{"compound": "rutile F2Mg", "system": "Fe interstitial (Fe_{i})", "method": "r2SCAN with HSE06 band edges", "remark": "a lower state may be missing; less sure for a partly filled d or f shell; an unsure finite-size correction; the host's gap may be too narrow", "charge-state transition level (2+/3+) referenced to the VBM [eV]": 2.62, "charge-state transition level (2+/3+) under the CBM [eV]": 6.85, "charge-state transition level (+/2+) referenced to the VBM [eV]": 5.79, "charge-state transition level (+/2+) under the CBM [eV]": 3.68}
{"compound": "alpha-O2Te", "space_group": "P4_12_12, tetragonal", "system": "Se substitutional on O (Se_{O})", "method": "r2SCAN with HSE06 band edges", "remark": "not converged with the cell's size; the host's gap may be too narrow", "charge-state transition level (2+/4+) referenced to the VBM [eV]": 1.25, "charge-state transition level (2+/4+) under the CBM [eV]": 2.91}
{"compound": "w-AlN", "system": "Ca–Ca complex (Ca_{Al}–Ca_{Al}), in its lowest form at each charge", "method": "HSE", "remark": "the spin is unsure; not checked against measurements", "charge-state transition level (0/+) referenced to the VBM [eV]": 0.60, "rate of change with pressure of ET − EV for the (+1/0) level [meV/GPa]": -1, "pressure coefficient of EC − ε(+1/0) [meV/GPa]": 45}
{"compound": "4H-CSi", "space_group": "P6_3mc, hexagonal", "system": "Mg–Ge complex (Mg_{Si}–Ge_{Si}), on the hexagonal site of Si and the quasi-cubic site of Si, net spin 2 μB at charge 0 and 1 μB at charge -1", "method": "r²SCAN", "remark": "the pair isn't bound at some charges; this method missed its lab check", "charge-state transition level (-/0) referenced to the VBM [eV]": 0.44, "charge-state transition level (-/0) under the CBM [eV]": 2.16}
{"compound": "anatase O2Ti", "space_group": "I4_1/amd, tetragonal", "system": "Ni substitutional on Ti (Ni_{Ti}), net spin 2 μB at charge +2 and 1 μB at charge +1", "method": "HISS", "remark": "the same atoms are lower as another defect; the host itself traps this carrier about as well; this method missed its lab check", "charge-state transition level (+/2+) referenced to the VBM [eV]": 1.16, "charge-state transition level (+/2+) under the CBM [eV]": 3.31}
{"compound": "periclase (MgO)", "system": "Rh substitutional on Mg (Rh_{Mg}), net spin 0 μB at charge +1 and 1 μB at charge 0", "method": "HSE", "charge-state transition level (0/+) referenced to the VBM [eV]": 3.73, "charge-state transition level (0/+) under the CBM [eV]": 2.81}
{"compound": "zincblende AsGa", "system": "Ta interstitial (Ta_{i}), in its lowest form at each charge", "method": "r²SCAN", "remark": "one charge would lose its carrier to a band", "charge-state transition level (0/+) referenced to the VBM [eV]": 1.01, "rate of change with pressure of ET − EV for the (+1/0) level [meV/GPa]": -8, "pressure coefficient of EC − ε(+1/0) [meV/GPa]": 118}
{"compound": "Ge-I", "system": "substitutional Rh dopant (Rh_{Ge}), in its lowest form at each charge", "method": "HSE", "charge-state transition level (0/+) referenced to the VBM [eV]": 0.32, "rate of change with pressure of ET − EV for the (+1/0) level [meV/GPa]": -2, "pressure coefficient of EC − ε(+1/0) [meV/GPa]": 53}
{"compound": "zincblende GaP", "space_group": "F-43m, cubic", "system": "Ni substitutional on Ga (Ni_{Ga}), net spin 3 μB at charge 0 and 2 μB at charge -1", "method": "r²SCAN", "remark": "this method missed its lab check", "charge-state transition level (-/0) referenced to the VBM [eV]": 0.45, "charge-state transition level (-/0) under the CBM [eV]": 1.40, "lab value": "GaP (F-43m): defect level above the valence band = 500 meV (for Ni, acceptor, Ni3+ (d7)), defect level below the conduction band = 0.82 eV (for Ni, acceptor, one of two levels)"}
{"compound": "theta-Al2O3", "space_group": "C2/m", "system": "vacancy of Al, on the Al site with 4 O neighbours at a mean 1.77 Å, net spin 1 μB at charge -2 and 0 μB at charge -3", "method": "r²SCAN", "remark": "an unsure charge correction; this method missed its lab check", "charge-state transition level (3-/2-) referenced to the VBM [eV]": 1.58, "charge-state transition level (3-/2-) under the CBM [eV]": 3.99}
{"compound": "cristobalite-like GeSe2", "space_group": "I-42d, tetragonal", "system": "Li substitutional on Ge (Li_{Ge})", "method": "G₀W₀@r2SCAN + r2SCAN+rVV10 relaxation energies", "remark": "a charge may not be stable; not converged with the cell's size; not checked against measurements", "charge-state transition level (2+/3+) referenced to the VBM [eV]": 0.39, "charge-state transition level (+/2+) referenced to the VBM [eV]": 0.39, "charge-state transition level (0/+) referenced to the VBM [eV]": 0.85, "charge-state transition level (-/0) referenced to the VBM [eV]": 0.90}
{"compound": "zincblende AlAs", "system": "Te–Si complex (Te_{As}–Si_{Al}), in its lowest form at each charge", "method": "HSE", "remark": "the pair may not be bound; not checked against measurements", "charge-state transition level (0/2+) referenced to the VBM [eV]": 1.29, "rate of change with pressure of ET − EV for the (+2/0) level [meV/GPa]": -3, "pressure coefficient of EC − ε(+2/0) [meV/GPa]": -19}
{"compound": "orthorhombic perovskite O3PbZr", "space_group": "Pbam, orthorhombic", "system": "Ag interstitial (Ag_{i})", "method": "G₀W₀@r2SCAN + r2SCAN relaxation energies", "remark": "a lower state may be missing; less sure for a partly filled d or f shell; the carriers may be the host's own; the host's gap is unsure; not converged with the cell's size; not checked against measurements", "charge-state transition level (+/3+) referenced to the VBM [eV]": 0.69, "charge-state transition level (-/+) referenced to the VBM [eV]": 3.46}
{"compound": "bixbyite In2O3", "system": "Zn substitutional on In (Zn_{In}), on the In site with 6 O neighbours at a mean 2.19 Å, net spin 1 μB at charge 0 and 0 μB at charge -1, in a metastable form at charge 0", "method": "DD-r2SCAN", "remark": "the same atoms are lower as another defect", "charge-state transition level (-/0) referenced to the VBM [eV]": 1.30, "charge-state transition level (-/0) under the CBM [eV]": 2.22}
{"compound": "Zn_S point defect in suspended monolayer 2H-WS2", "method": "HSE", "remark": "such values missed their lab check", "charge-state transition level (0/+) referenced to the VBM [eV]": 0.44, "charge-state transition level (0/+) under the CBM [eV]": 1.92, "CTL (+1/0) w.r.t. vacuum [eV]": -5.68, "charge-state transition level (-/0) referenced to the VBM [eV]": 1.81, "charge-state transition level (-/0) under the CBM [eV]": 0.55, "CTL (0/-1) w.r.t. vacuum [eV]": -4.30}
{"compound": "ordered Hf0.5Zr0.5O2", "space_group": "Pc, monoclinic", "system": "Zn substitutional on Hf (Zn_{Hf}), net spin 0 μB at charge 0 and 1 μB at charge -1", "method": "HSE", "remark": "one charge is never the lowest (negative U)", "charge-state transition level (-/0) referenced to the VBM [eV]": 1.79, "charge-state transition level (-/0) under the CBM [eV]": 3.83}
{"compound": "hexagonal GeO2", "system": "Ni interstitial (Ni_{i})", "method": "DD-RSH-CAM", "remark": "a lower state may be missing; less sure for a partly filled d or f shell; the host's gap may be too wide; this method missed its lab check", "charge-state transition level (+/2+) referenced to the VBM [eV]": 5.98, "charge-state transition level (+/2+) under the CBM [eV]": 2.40, "charge-state transition level (0/+) referenced to the VBM [eV]": 6.97, "charge-state transition level (0/+) under the CBM [eV]": 1.40}
{"compound": "beta-N4Si3", "system": "vacancy–O complex (V_{N}–O_{N}), on the N site with 3 Si neighbours at a mean 1.73 Å and the N site with 3 Si neighbours at a mean 1.74 Å, net spin 0 μB at charge +2 and 1 μB at charge +1, in a metastable form at charge +2", "method": "HSE", "remark": "one charge is never the lowest (negative U); the pair isn't bound at some charges", "charge-state transition level (+/2+) referenced to the VBM [eV]": 1.77, "charge-state transition level (+/2+) under the CBM [eV]": 3.99}
{"compound": "HfO2", "space_group": "Pca2_1, orthorhombic", "system": "Sc–Mg complex (Sc_{Hf}–Mg_{Hf}), in its lowest form at each charge", "method": "HSE", "remark": "the pair may not be bound; its two charges lie on unlike sites or axes; not checked against measurements", "charge-state transition level (3-/-) referenced to the VBM [eV]": 1.71, "rate of change with pressure of ET − EV for the (-1/-3) level [meV/GPa]": 6, "pressure coefficient of EC − ε(-1/-3) [meV/GPa]": 3}
{"compound": "interstitially incorporated In in amorphous HfO2", "system": "mean over cells' lowest sites", "method": "r²SCAN", "remark": "not checked against measurements; a learned potential made the glass; charge or spin leaves the guest in some cells", "charge-state transition level (0/+) referenced to the VBM [eV]": 3.68}
{"compound": "Al2MgO4 spinel", "system": "Sr substitutional on Al (Sr_{Al})", "method": "r2SCAN with HSE06 band edges + a polaron self-interaction correction", "remark": "the host's gap may be too narrow; this method missed its lab check", "charge-state transition level (-/0) referenced to the VBM [eV]": 1.87, "charge-state transition level (-/0) under the CBM [eV]": 5.31}
{"compound": "CaF2", "space_group": "Fm-3m", "system": "La on Ca's site next to a vacancy of F, in its lowest form at each charge", "method": "r²SCAN", "remark": "not checked against measurements", "charge-state transition level (0/+) referenced to the VBM [eV]": 6.66, "rate of change with pressure of ET − EV for the (+1/0) level [meV/GPa]": 19, "pressure coefficient of EC − ε(+1/0) [meV/GPa]": 49}
{"compound": "Al7BN8", "space_group": "Cm", "system": "Gd on Al's site, an ordered alloy, on the 4b site with 4 N neighbours at a mean 1.90 Å", "method": "r2SCAN with HSE06 band edges", "remark": "the carriers may be the host's own; the host's gap may be too narrow; 4f levels left out", "charge-state transition level (0/2+) referenced to the VBM [eV]": 0.77, "charge-state transition level (0/2+) under the CBM [eV]": 4.32, "charge-state transition level (-/0) referenced to the VBM [eV]": 4.36, "charge-state transition level (-/0) under the CBM [eV]": 0.73}
{"compound": "low quartz (O2Si)", "system": "Li–Zr complex (Li_{i}–Zr_{Si}), net spin 0 μB at charge +1 and 1 μB at charge 0", "method": "HISS", "remark": "this method missed its lab check", "charge-state transition level (0/+) referenced to the VBM [eV]": 6.80, "charge-state transition level (0/+) under the CBM [eV]": 2.18}
{"compound": "cubic O3Y2", "space_group": "Ia-3, cubic", "system": "vanadium substitutional on Y, in its lowest form at each charge", "method": "HSE", "remark": "its two charges lie on unlike sites or axes; not checked against measurements", "charge-state transition level (0/+) referenced to the VBM [eV]": 2.60, "rate of change with pressure of ET − EV for the (+1/0) level [meV/GPa]": 13, "pressure coefficient of EC − ε(+1/0) [meV/GPa]": 16}
{"compound": "orthorhombic Sb2Se3", "space_group": "Pnma, orthorhombic", "system": "Ni interstitial (Ni_{i})", "method": "r2SCAN+rVV10 with HSE06 band edges", "remark": "a lower state may be missing; less sure for a partly filled d or f shell", "charge-state transition level (0/+) referenced to the VBM [eV]": 0.66, "charge-state transition level (0/+) under the CBM [eV]": 0.75}
{"compound": "ordered AlSb0.125As0.875", "space_group": "F-43m, cubic", "system": "Ir substitutional on Al (Ir_{Al}), an ordered alloy, on the 16e site with 3 As + 1 Sb neighbours at a mean 2.49 Å", "method": "DD-RSH-CAM", "remark": "spin-orbit coupling matters here, and is left out; less sure for a partly filled d or f shell; a charge may not be stable", "charge-state transition level (+/2+) referenced to the VBM [eV]": 0.18, "charge-state transition level (+/2+) under the CBM [eV]": 1.61}
{"compound": "zincblende InP", "space_group": "F-43m, cubic", "system": "Ce substitutional on In (Ce_{In})", "method": "r2SCAN+rVV10 with HSE06 band edges", "remark": "less sure for a partly filled d or f shell; not checked against measurements", "charge-state transition level (0/+) referenced to the VBM [eV]": 0.26, "charge-state transition level (0/+) under the CBM [eV]": 1.16}
{"compound": "ordered inverse spinel O4SnZn2", "space_group": "P4_122, tetragonal", "system": "N interstitial (N_{i})", "method": "G₀W₀@r2SCAN + r2SCAN relaxation energies", "remark": "a lower state may be missing; an unsure finite-size correction; the host's gap may be too narrow; not converged with the cell's size; not checked against measurements", "charge-state transition level (2+/3+) referenced to the VBM [eV]": 1.08}
{"compound": "BN", "space_group": "F-43m", "system": "interstitial Ta", "method": "DD-RSH-CAM", "remark": "a lower state may be missing; not converged with the cell's size; spin-orbit coupling matters here, and is left out; less sure for a partly filled d or f shell; the guest may have taken a host atom's site; this method missed its lab check", "charge-state transition level (0/+) referenced to the VBM [eV]": 4.04, "charge-state transition level (0/+) under the CBM [eV]": 2.50, "charge-state transition level (-/0) referenced to the VBM [eV]": 5.87, "charge-state transition level (-/0) under the CBM [eV]": 0.67}
{"compound": "Dy2O3", "space_group": "Ia-3, cubic", "system": "Fe interstitial (Fe_{i})", "method": "DD-RSH-CAM", "remark": "a lower state may be missing; less sure for a partly filled d or f shell; a charge may not be stable; the carriers may be the host's own; the host's gap may be too wide; this method missed its lab check", "charge-state transition level (3+/4+) referenced to the VBM [eV]": 0.22, "charge-state transition level (3+/4+) under the CBM [eV]": 6.51}
{"compound": "wurtzite OZn", "space_group": "P6_3mc, hexagonal", "system": "Na–Na complex (Na_{Zn}–Na_{Zn}), in its lowest form at each charge", "method": "HSE", "remark": "the pair may not be bound; not checked against measurements", "charge-state transition level (2-/-) referenced to the VBM [eV]": 1.09, "rate of change with pressure of ET − EV for the (-1/-2) level [meV/GPa]": -9, "pressure coefficient of EC − ε(-1/-2) [meV/GPa]": 25}